| Formula | Space group | Case | Method | Remark | Result |
|---|---|---|---|---|---|
| gaseous PbO | - | name: lead monoxide | binary-encounter-Bethe (BEB) theory on Hartree-Fock orbitals with an ωB97M-V threshold | this method missed its lab check; its ionization threshold is unsure; too low, as an outer core shell is left out | maximum total EI cross section 6.27 Å² |
| zinc blende gallium(III) arsenide | - | Be interstitial (Be_{i}), in the lowest form on its migration path | DFT-PBEsol | the same calculation in r2SCAN missed its lab check | trace of the relaxation volume tensor for q = +2, E_F at the VBM 11.5 Å³; relaxation volume in charge state +2 with the Fermi level at the conduction band minimum 45.7 Å³ |
| non-crystalline In-Ga oxide of metal composition In:Ga = 2:1 | - | Ga atom (bonded to 5 O at 1.88 to 2.02 Å), defect-free, quenched sample 7 | r2SCAN with semicore states | such values missed their lab check; a learned potential made the glass | ⁷¹Ga quadrupolar coupling constant C_Q 16.4 MHz |
| adsorbate-free AlN(10-10) | - | band of the antisymmetric N-C stretch of CH3 bonded to N (mixed with the rock of CH3 bonded to N; the 2nd highest in wavenumber of 3 such; one mode per cell) at the reacting site after the step Hf(NMe2)4 → Hf(NMe2)3* + NMe2*, 0.9 nm² cell | HSE06-D3(BJ) | the product may have lower forms | harmonic frequency ω 1166 cm⁻¹ |
| gallium aluminum arsenide Ga7AlAs8 | F-43m | H substitutional on As (H_{As}), an ordered alloy, on the 16e site with 4 Ga neighbours at a mean 2.46 Å | r2SCAN with HSE06 band edges | - | highest stable charge state 2 e; lowest stable charge state -2 e |
| HZO | Pc | Y–Ga complex (Y_{Zr}–Ga_{Hf}), polar orthorhombic phase, Hf and Zr in alternate (001) planes, charge -1, spin 1/2, about C1 symmetry, nucleus: O with 1 Ga at 2.00 Å, 1 Hf at 2.29 Å and 1 Y at 2.42 Å, with the most spin | DFT-HSE06 | this charge is never the stable one | isotropic hyperfine interaction with the oxygen-17 nucleus -50.7 MHz; anisotropic part b of the ¹⁷O hyperfine interaction (A∥ = a_iso + 2b) -122 MHz; nuclear quadrupole coupling constant of ¹⁷O -13.1 MHz; nuclear quadrupole coupling asymmetry η 0.39; Voronoi spin population of the atom 0.809 electrons; atomic s spin population ρ_s (PAW sphere) 0.012 electrons |
| magnesium zinc selenide MgZnSe2 | P-4m2 | Al substitutional on Mg (Al_{Mg}), an ordered alloy | r2SCAN+rVV10 with HSE06 band edges | this method missed its lab check | highest stable charge state 1 e; lowest stable charge state 0.00 e |
| amorphous In-Ga-Zn oxide (In:Ga:Zn = 3:1:1) | - | O atom (bonded to 1 In, 1 Ga and 1 Zn; 3.39 Å from the defect) at an O vacancy holding one H (charge +1; as H on metal; the missing O was bonded to 4 In; nearest metals In at 2.1 Å, In at 2.3 Å, In at 2.3 Å, In at 2.5 Å and In at 3.1 Å) | HSE06 on r2SCAN geometries | such values missed their lab check; a learned potential made the glass | ¹⁷O QCC (C_Q) 4.46 MHz |
| gaseous Ge(OH)(dmamp) | - | name: (1-dimethylamino-2-methyl-2-propoxo)(hydroxo)germanium | G0W0@ωB97X-D3(BJ)//ωB97X-D3(BJ) | - | IE of occupied level 19, numbered from the top with degenerate levels merged 18.3 eV |
| non-crystalline Ga-Zn oxide of metal composition Ga:Zn = 2:1 | - | Ga atom (bonded to 4 O; 2.56 Å from the defect) at interstitial H (charge +1; as a hydroxyl; nearest metals Ga at 2.4 Å, Ga at 2.6 Å, Zn at 2.6 Å, Ga at 2.6 Å and Zn at 3.2 Å) | LAK on r2SCAN geometries | such values missed their lab check; a learned potential made the glass | ⁷¹Ga quadrupolar coupling constant C_Q -15.1 MHz |
| third transition state in the aqueous cleavage of the Si-N bond of Si(NHSiH3)2(NH2)-NHSiH3 (a cluster model of silicon nitride) by two HF | - | 3 further explicit waters, etchant at 1 mol/L, its parts already together, associative path; at this point: Si-N breaks | ωB97M-V/SMD//B3LYP-D4 | - | WBI(Si–N_leaving) 0.19; central Si atomic charge (IAO) 1.83 e; net atomic charge of the leaving N from IAO population analysis -0.98 e |
| dissociation of adsorbed CH3C(CH)O into adsorbed CH2C(CH)O and H on the Al/Ru-terminated RuAl(110) surface | - | - | optB88-vdW//rev-vdW-DF2 | the same calculation in rev-vdW-DF2 missed its lab check | activation energy from the adsorbed reactant 0.75 eV |
| beta-silicon nitride | P63/m | Hf–Ge complex (Hf_{Si}–Ge_{Si}), net spin 1 μB at charge -1 and 0 μB at charge -2, in a metastable form at charge -2 | HISS | one charge is never the lowest (negative U) | generalized coordinate change ΔQ, charge states -1/-2 2.23 amu^½ Å; maximum atomic displacement between charge states -1 and -2 0.23 angstrom |
| second intermediate for Si-N bond breaking in silicon nitride wet etching (cluster model Si(OH)2F-NHSiH3, aqueous, H2O attack assisted by NH3) | - | 3 further explicit waters, etchant at 1 mol/L, associative path; at this point: adduct | ωB97M-V/SMD//B3LYP-D4 | - | WBI(Si–N_leaving) 0.41; central Si atomic charge (IAO) 1.90 e; net atomic charge of the leaving N from IAO population analysis -0.94 e |
| alpha-cristobalite SiO2 (101) surface carrying 4.9 × 10¹⁴ single silanols/cm² | - | band of the O-H stretch of OH bonded to Si (2 modes per cell) at the reacting site after the step La-O-H* + HfCl4 → La-O-HfCl3* + HCl (earlier: LaCp3 binds at O-H and loses Cp as CpH, then H2O replaces the grafted group's Cp with OH, releasing CpH (twice)), 1.6 nm² cell | r2SCAN+rVV10 | the product may have lower forms | average interatomic distance in the bonds that stretch 0.963 angstrom; Cartesian IFC between the bonded atoms in the bond direction 49.4 eV/Å² |
| otherwise clean InAs(110) surface | - | reaction AsH2* → AsH* + H* (decomposition of an adsorbed fragment; the group's H moves to a surface As atom that is three or more bonds from its site) at two bonded surface atoms (In-AsH2 and As-H), 1.57 nm² cell | transition-state theory on rev-vdW-DF2//r2SCAN+rVV10 | r2SCAN+rVV10 missed its lab check on barriers; a higher saddle may lie on the way; the surface rearranged as it relaxed | log10 of k in 1/s for the activated step at a temperature of 400 °C 3.8; log10 of k in 1/s for the activated step at a temperature of 550 °C 5.2; log10 of k in 1/s for the activated step at a temperature of 700 °C 6.2 |
| pseudomorphic Zr on clean cubic TaN(100) | - | - | r2SCAN+rVV10 | this method missed its lab check on wetting; includes a change of the substrate itself; a soft, vacancy-free slab, unlike the real crystal | formation energy per atom of monolayer 3 relative to the unstrained bulk metal -0.13 eV |
| diamond-cubic germanium | Fd-3m | I at a substitutional site (I_{Ge}), charge +1, no free-carrier scattering, 1e20 defects/cm³ | HSE06 (partly with r2SCAN force constants) + T-matrix and Boltzmann transport | the same calculation in r2SCAN missed its lab check on dopants that give free carriers; rough, as its electronic state depends on the k-points; the force constants are rough | κ_L (300 K, defect mass perturbation only) 56.3 W/(m K); phonon thermal conductivity at room temperature with defect-induced force-constant changes but no mass difference 30.4 W/(m K) |
| amorphous In2O3 | - | O atom (bonded to 4 In; 2.82 Å from the defect) at an O vacancy holding one H (charge +1; as H on metal; the missing O was bonded to 4 In; nearest metals In at 2.0 Å, In at 2.3 Å, In at 2.4 Å, In at 2.8 Å and In at 4.0 Å) | DFT-r2SCAN | such values missed their lab check; a learned potential made the glass | ¹⁷O QCC (C_Q) -2.29 MHz; asymmetry parameter of the nuclear quadrupole interaction 0.40 |
| monoclinic hafnium dioxide | P21/c | In–F complex (In_{Hf}–F_{O}), charge +1, spin 1/2, on the O site with 3 Hf at a mean 2.08 Å, about C1 symmetry, nucleus: In with 6 O at 2.09 to 2.31 Å and 1 F at 2.38 Å, part of the defect, 2.2 Å from the atom with the most spin | DFT-HSE06 | the isotropic part lacks core polarization | smallest-magnitude principal value of the ¹¹⁵In hyperfine tensor -79.3 MHz; intermediate-magnitude principal value of the ¹¹⁵In hyperfine tensor -82.1 MHz; largest-magnitude principal value of the ¹¹⁵In hyperfine tensor -85.4 MHz |
| Si0.5Ge0.5(100) with Si–OH and Ge–H on every dimer, alternating sides along the dimer row | - | O atom (in C5H2F6O2; bonded to C, and to Si of the surface; accepting an H bond from O) of reacted hexafluoroacetylacetone (enol) (inserted into a surface Ge-Si bond), coverage 0.82 per nm² | PBEsol ΔSCF on r2SCAN+rVV10 geometries | its lab check passed, but had no case like this; one random arrangement of the alloy; other products may be lower | BE(O 1s) relative to E_vac of the surface prior to adsorption (single-line experimental calibration) 536.71 eV |
| rupture of the Si-N bond of Si(NH2)F2-NHSiH3 (cluster model of silicon nitride) in aqueous solution by the anion HO2⁻ with its O-O bond kept | - | 3 further explicit waters, etchant at 1 mol/L, associative path | ωB97M-V/C-PCM//B3LYP-D4 | this method missed its lab check; the change with temperature is unreliable; ωB97M-V's Si-N barriers are far below those from measured etch rates | log10 k (Eyring, per bond, k in s⁻¹, 80 °C, 1 M etchant) 6.8 |
| polar o-HfO2 with 6.25% of the cations replaced by Gd and 1.56% of the O sites left vacant as compensation | - | (001) film at -1% biaxial strain, one quasi-random Hf30Gd2O63 cell, uniform polarization reversal with the polar and spacer layers swapping roles | DFT-r2SCAN | not checked against measurements; the band's highest image may be no saddle | polarization switching barrier 69.6 meV per formula unit |
| CrF3(01-12) at its fivefold site | - | reaction Cr* + 3 F* + SiCl4(g) → Cr vacancy + CrF2Cl(g) + SiFCl3(g) at a top Cr atom (originally bonded to 5 F), 1.27 nm² cell | rev-vdW-DF2//r2SCAN+rVV10 | r2SCAN+rVV10 missed its lab check on which materials etch; includes a rearrangement of the surface; its electronic state is in doubt | energy change of the overall reaction per etched atom 4.16 eV |